Simulation summary

Ti4N3 in C2/m, dilute Cu solute by r²SCAN => copper heat of solution 2.78 eV, enthalpy of solution of Cu at saturation 2.81 eV, relaxation volume of the Cu solute 0.1 Å³, heat of solution at saturation minus that from the element 0.02 eV
nickel niobium sulfide (NiNb6S14) in #146 by r2SCAN+rVV10 => atomic volume 19.2 A^3/atom
VO(HCO2)2 in #90, (001) face by r2SCAN+U+rVV10 => surface energy σ 0.22 J/m^2
In2Se in P-3m1, (10-10) surface by r2SCAN+rVV10 => work function φ 3.84 eV
GeAs4Se8 in #216 by HSE06 => calculated band gap 0.89 eV
Ba3H2Si2O6 in #31, (010) face by band alignment in G0W0 (on r2SCAN's bands) (remark: the crystal distorts in a learned potential) => ionisation energy of the most stable surface (G₀W₀) 8.56 eV, EA (G0W0, most stable surface) 0.88 eV
gallium aluminum chloride (GaAlCl6) in #162 by r2SCAN+rVV10 => bulk modulus K 22 GPa
W-Mo-Ni-Pd compound WMo2Ni3Pd3 in #40 by r²SCAN => D_calc 11.90 g/cm3, E_compound − E_competing phases 58 meV atom⁻¹, E_coh 5.07 eV/atom, N(E_F) 0.48 per eV per atom
gold molybdenum oxide (Au4MoO5) in #82 by r2SCAN+U => E_f -0.67 eV/atom
WMoO6 in P21/c by r2SCAN+U => G 46 GPa, Young's modulus 100 GPa
indium aluminum nitride (InAl4N5) in #82 by r²SCAN => atomic volume 11.3 A^3/atom
AlHfTaN4 in P4122 by r²SCAN => magnetic moment 0.00 Bohr magnetons per atom
sodium tin phosphide (NaSnP) in #156 by r2SCAN+rVV10 => atomic volume 25.3 A^3/atom
sodium scandium tin sulfide (Na2Sc2SnS6) in #12 by derived from HSE06, and from the study of doping limits (r2SCAN, against HSE06's band edges) => separation of the n-type and p-type Fermi-level pinning energies 0.59 eV
barium hafnium sulfide (Ba5Hf2S11) in #1 by r2SCAN+rVV10 => D_calc 4.62 g/cm3, E_coh 5.24 eV/atom
Mn2AsTe in #33, face: (1 2 0) by the study of a magnetic slab (r2SCAN) => m_surf − m_bulk for the most magnetic element 0.05 μB
Ta3Tl2C2 in P63/mmc by r²SCAN => atomic volume 16.0 A^3/atom
sodium bismuth indium telluride (Na2BiInTe4) in #166 by r2SCAN+rVV10 => magnetic moment 0.00 Bohr magnetons per atom
In3AlO6 in Pnma by r²SCAN => bulk modulus K 158 GPa
Pd-Cu-Ag-Au compound Pd2Cu8AgAu13 in #99 by r²SCAN => magnetic moment 0.00 Bohr magnetons per atom
potassium nickel antimonide (K2NiSb2) in #63 by r²SCAN => E_f -0.44 eV/atom
Zr8Ge8Sb2AsTe5 in #35 by r²SCAN => D_calc 7.35 g/cm3, E_coh 4.80 eV/atom, N(E_F) 0.214 per eV per atom
MnGe16MoSi6O48 in P1 by r²SCAN (remark: the magnetic order is undecided) => magnetic moment 0.07 Bohr magnetons per atom
Mn2SiN3 in Cmc21 by r²SCAN => atomic volume 10.7 A^3/atom